{"compound": "hydroxylated m-HfO2(-111) (2.3 terminal OH/nm², 2.3 bridging OH/nm²)", "system": "reaction O-H* + Hf(NMe2)4 → O-Hf(NMe2)3* + HNMe2 (Hf(NMe2)4 = tetrakis(dimethylamido)hafnium) at a full inhibitor layer of (dimethylamino)trimethylsilane (bound by SiMe3(NMe2) + H* → SiC3H9* + C2H7N; 3.1 per nm²), less one molecule per cell,, cell footprint 1.31 nm²", "method": "r2SCAN+rVV10", "remark": "not checked against measurements; a surface atom is drawn up, over an unknown barrier; the reference layer relaxed to a lower form", "reaction energy (from the separated reactants to the adsorbed products) [eV]": -0.46}
{"compound": "bare TiN(100)", "system": "reaction CHO2* + H2 → HCOOH + H* at a full inhibitor layer of HCOOH (bound by HCOOH → CHO2* + ½ H2; 5.6 per nm²), 1.78 nm² cell, gas at 10 Pa", "method": "transition-state theory on optB88-vdW//r2SCAN+rVV10", "remark": "r2SCAN+rVV10 missed its lab check on layers' densities and losses; a higher saddle may lie on the way", "log10 of the net rate per site in s⁻¹, ignoring competing reactions (150 °C)": -26.6, "log10 of the net rate per site in s⁻¹, ignoring competing reactions (250 °C)": -20.0, "log10 of the net rate per site in s⁻¹, ignoring competing reactions (350 °C)": -15.6, "log10 of the net rate per site in s⁻¹, ignoring competing reactions (450 °C)": -12.5}
{"compound": "clean Cu(111)", "system": "reaction [C8H17S]* + Ru(tmm)(CO)3 → [C8H17S]Ru(tmm)(CO)2* + CO (Ru(tmm)(CO)3 = tricarbonyl(trimethylenemethane)ruthenium) at a full inhibitor layer of 1-octanethiol (bound by OctSH → C8H17S* + ½ H2; 6.1 per nm²), 1.48 nm² slab cell, gas phase at 10 Pa", "method": "transition-state theory on r2SCAN+rVV10", "remark": "not checked against measurements; from a constrained structure, not a true saddle; the final products' energy is unknown; with estimated vibrations", "log10 of the net rate per site in s⁻¹, ignoring competing reactions (150 °C)": -109.5, "log10 of the net rate per site in s⁻¹, ignoring competing reactions (250 °C)": -88.8, "log10 of the net rate per site in s⁻¹, ignoring competing reactions (350 °C)": -74.7}
{"compound": "OH-terminated amorphous SiO2 (4.1 OH nm⁻²)", "system": "reaction [C6H5O3P]H* + Ru(EtCp)2 → [C6H5O3P]Ru(EtCp)* + EtCpH (Ru(EtCp)2 = bis(ethylcyclopentadienyl)ruthenium) at a full inhibitor layer of phenylphosphonic acid (bound by PhPO3H2 + OH* → PC6H6O3* + H2O; 3.4 per nm²), less one molecule per cell,, cell footprint 1.45 nm²", "method": "ωB97M-V//r2SCAN+rVV10", "remark": "not checked against measurements; an unconfirmed saddle; one patch of a glass that a learned potential made; the slab has a lower form", "transition-state energy (relative to the separated reactants) [eV]": 1.89, "activation barrier (from the adsorbed state) [eV]": 2.88}
{"compound": "clean W(110)", "system": "reaction Ta(NtBu)(NMe2)3 → Ta(NtBu)(NMe2)2* + NMe2* (Ta(NtBu)(NMe2)3 = (tert-butylimido)tris(dimethylamido)tantalum) at a full inhibitor layer of butanethiol (bound by BuSH → C4H9S* + ½ H2; 6.1 per nm²), 1.48 nm² slab cell, gas phase at 10 Pa", "method": "transition-state theory on rev-vdW-DF2//r2SCAN+rVV10", "remark": "not checked against measurements; from a constrained structure, not a true saddle; with estimated vibrations", "log10 of the rate constant of the reaction from the adsorbed state in s⁻¹ (250 °C)": -78.2}
{"compound": "clean Ru(0001)", "system": "tetrakis(dimethylamido)hafnium adsorbed on a full inhibitor layer of pentanenitrile (bound by BuCN → C5H8N* + ½ H2; 2.5 per nm²), cell footprint 1.57 nm²", "method": "transition-state theory on rev-vdW-DF2//r2SCAN+rVV10", "remark": "not checked against measurements; with estimated vibrations", "log10 of the rate constant of molecular desorption in s⁻¹ (150 °C)": 12.3}